Simulation summary

formula	symmetry	case	method	remark	result	lab value
monoclinic gallium aluminum oxide (GaAlO3)	Cm	V_Al⁰ center (6-fold site), 30-atom supercell	PBE	-	net spin magnetic moment per cell 2.999 Bohr magnetons; highest spin moment of any atom 0.490 Bohr magnetons	-
SbNbSe4	-	Pb substituting for Sb in a sheet, under +3% of biaxial strain in its plane, 25% Pb	PBE	-	work function φ 5.53 eV	-
monoclinic ordered AlP0.6As0.4	Cm	-	PBEsol	-	lattice constant a 6.802 angstrom; cell length b 3.927 angstrom; c 16.19 angstrom	-
orthorhombic C2Si2SnTa	Imm2	N_C center (next to 4 Si), with 10% nitrogen	PBEsol	-	density of states within about 0.4 eV of the Fermi energy 0.295 states/eV per atom	-
orthorhombic TaMo intermetallic	Cmmm	(100) facet, film 11.3 angstroms in thickness	PBEsol	-	theoretical bandgap energy 0.00 eV	-
LaYNb2O8	C2	Re substituting for Nb (site 2 of 2), 1 in 4	r2SCAN	doubtful: it includes the strain energy of another functional's geometry	ΔE_sub 5.05 eV	-
TaNbC2	P-6m2	(11-20) surface, 6.1 Å film	PBE	-	surface energy σ 2.41 J/m2	-
monoclinic Al2As4GaIn3P2	Pm	-	PBEsol	-	electron effective mass 0.05 mₑ	-
trigonal AlGaNP (11-20) surface	P3m1	film 7.0 angstroms in thickness	PBE	-	ionization potential (IP) 5.34 eV	-
hexagonal Li3Ag intermetallic	P6_3/mmc	Mg_Li center, substitution level 1/18	PBEsol	-	lattice constant a 5.736 angstrom; c 4.629 angstrom; ⟨d⟩ from the doped site to its 12 NNs 2.888 angstrom; relative change in volume per atom 1.177 %	-
monoclinic ordered RbBSe0.5S2.5	P2_1	-	PBEsol	-	formation energy from the elements -0.74 eV atom⁻¹	-
orthorhombic hafnium platinum silicide (HfPtSi)	Pnma	Au_Pt center, with 12.5% gold	PBEsol	-	lattice constant a 6.534 angstrom; cell length b 3.879 angstrom; c 7.516 angstrom; ⟨d⟩ from the doped site to its 4 NNs 2.537 angstrom; relative change in volume per atom 0.603 %	-
double perovskite La2LiO6Ta (010) surface	-	film 11.5 angstroms in thickness	PBEsol	-	electron affinity χ 2.14 eV	-
SnO2	P3121	(10-10) surface, 7.6 Å film	r2SCAN	-	theoretical bandgap energy 1.80 eV	bulk SnO2 (phase not stated): band gap = 3.6 eV (bulk, approximate)
tetragonal IrNiCuAl3 intermetallic	P4mm	(110) facet, film 6.3 angstroms in thickness	BLYP	-	density of states within about 0.2 eV of the Fermi energy 0.540 states/eV per atom	-
monoclinic As4Br3P3	Cm	-	PBE+D3(BJ)	-	volume per atom 25.0 Å³ per atom	-